First-principles data

a Si dangling bond (backed by two Si and one O) near the interface of HfO2/SiO2 on Si(001) (model 2) (0.5 Å into the Si from interface 1, the upper (001) face of Si against SiO2, total charge 0, reaction: Si• + HCl → Si-Cl + H) was studied in DFT-r2SCAN (remark: one path at one site in one model; only H's modes are counted, with one too many at the saddle; not checked against measurements), where its ZPE correction to the forward barrier (H) equals -0.150 eV, its ΔE$_{ZPE}$‡ (forward, D) equals -0.106 eV, its zero-point vibrational energy correction to the reverse activation barrier, ordinary hydrogen (¹H) equals 0.015 eV, its ΔZPE‡_rev (D) equals 0.011 eV, its ΔE$_{ZPE}$ (reaction, H) equals -0.166 eV and its difference in zero-point energy between products and reactants, with deuterium equals -0.117 eV.

an unsaturated bond on a Si atom bonded to three other Si atoms, close to the interface of SiO$_{2}$ on Si(001) (0.7 Å into the Si from interface 2, total charge +1, reaction: Si-H → bare Si + H on a nearby anion) was studied in DFT-r2SCAN (remark: one path at one site in one model; only H's modes are counted; the same calculation in HSE06 missed its lab check), where its ZPE correction to the forward barrier (H) equals -0.079 eV, its ΔE$_{ZPE}$‡ (forward, D) equals -0.056 eV, its zero-point vibrational energy correction to the reverse activation barrier, ordinary hydrogen (¹H) equals -0.186 eV, its ΔZPE‡_rev (D) equals -0.131 eV, its ΔE$_{ZPE}$ (reaction, H) equals 0.107 eV and its difference in zero-point energy between products and reactants, with deuterium equals 0.075 eV.

Within DFT-r2SCAN, near-interfacial V_O in an amorphous Hf$_{0.5}$Zr$_{0.5}$O$_{2}$/SiO$_{2}$ bilayer, both layers amorphous (1.2 Å into the amorphous Hf0.5Zr0.5O2 from interface 1, total charge +2, reaction: H in the O vacancy + H on a nearby anion → the vacancy + H2) (remark: one path at one site in one model; may include a change elsewhere in the stack; only H's modes are counted; not checked against measurements) is found to have a ZPE correction to the forward barrier (H) of -0.174 eV, a ΔE$_{ZPE}$‡ (forward, D) of -0.123 eV, a zero-point vibrational energy correction to the reverse activation barrier, ordinary hydrogen (¹H) of -0.047 eV, a ΔZPE‡_rev (D) of -0.033 eV, a ΔE$_{ZPE}$ (reaction, H) of -0.127 eV and a difference in zero-point energy between products and reactants, with deuterium of -0.090 eV.

an O vacancy near the interface of Al2O3 on As-terminated In0.5Ga0.5As(001) (2.8 Å into the amorphous Al2O3 from interface 1, the upper As-terminated (001) face of In0.5Ga0.5As against Al2O3, total charge +2, reaction: H in the O vacancy + H on a nearby anion → the vacancy + H2) was studied in DFT-r2SCAN (remark: one path at one site in one model; a route with other bond changes is lower; only H's modes are counted; not checked against measurements), where its ZPE correction to the forward barrier (H) equals -0.145 eV, its ΔE$_{ZPE}$‡ (forward, D) equals -0.103 eV, its zero-point vibrational energy correction to the reverse activation barrier, ordinary hydrogen (¹H) equals -0.028 eV, its ΔZPE‡_rev (D) equals -0.020 eV, its ΔE$_{ZPE}$ (reaction, H) equals -0.118 eV and its difference in zero-point energy between products and reactants, with deuterium equals -0.083 eV.